InGaO3(11-20) [P63/mmc]/CuGaSe2(101) [I-42d] heterojunction | r2SCAN+rVV10 with HSE06 band edges | valence band lineup (InGaO3 measured from CuGaSe2) -2.40 eV | conduction band lineup (InGaO3 measured from CuGaSe2) -0.465 eV